DFT results

At the HSE06 level, the Nb-Ir compound NbIr2 (Cmcm, no. 63) (on the lattice of CrIr2) shows a calculated VBM–CBM gap of 0.00 eV. At the HSE06 level, Cs5AuAsP (R-3m) (R-3m order with 100% unlike pairs) shows a relative energy vs. R3m ordering of -0.002 meV atom⁻¹. According to HSE06, IrSbTe (P213, no. 198) (+2% biaxial strain in the (111) plane, other dimensions held) has an average nearest-neighbor distance ⟨dNN⟩ of 2.677 Å, a distance from iridium to the closest atom in its first coordination shell of 2.663 Å and a longest Ir–neighbour distance in the first coordination sphere of 2.718 Å. At the PET-OMat-S (machine-learned potential) level, the hafnium titanium oxide HfTiO4 (P-421m, no. 113) (+1% biaxial strain in the (001) plane) shows a cell volume per atom of 11.9 A^3/atom. At the HLE16 level, the hafnium zirconium palladium sulfide HfZrPdS6 (P1, no. 1) (+1% biaxial strain in the (010) plane) shows a calculated minimum direct band gap of 1.168 eV. According to HSE06, the tantalum chromium tungsten nitride Ta4CrW3N4 (I4mm, no. 107) (-1.5% biaxial strain in the (001) plane) has a calculated VBM–CBM gap of 0.00 eV. According to rev-vdW-DF2, WOBr2I2 (P-1, no. 2) (P-1 order with 57% unlike pairs) has a cell volume per atom of 28.7 A^3/atom. At the HSE06+D3 level, Bi3SbS2Te4 (R3m, no. 160) shows a calculated minimum direct band gap of 1.049 eV. At the Stillinger-Weber (force field) level, Cd2SSe (P3m1) shows a single-crystal elastic constant C44 of 33.44 GPa, a VRH Poisson's ratio of 0.240, a polycrystalline longitudinal elastic wave velocity vl of 4.448 km s⁻¹, a S-wave velocity of the polycrystalline material of 2.601 km s⁻¹ and an elastic Debye temperature θD of 289.1 K. According to PBEsol, the Mn-Cr-Pt compound MnCr3Pt12 (Im-3m, no. 229) has a bulk modulus B of 261 GPa. According to AK13, Al4B3P3As4 (R3m, no. 160) (+1.5% uniaxial strain along [0001], other dimensions held) has an average electron effective mass of 0.23 m₀. At the BEEF-vdW level, CdZrN2 (I41/amd) shows a single-crystal elastic constant C13 of 116.3 GPa, a single-crystal elastic constant C33 of 171.6 GPa, a single-crystal elastic constant C44 of 90.80 GPa, a VRH Poisson's ratio of 0.292, a polycrystalline longitudinal elastic wave velocity vl of 6.045 km s⁻¹ and a S-wave velocity of the polycrystalline material of 3.279 km s⁻¹.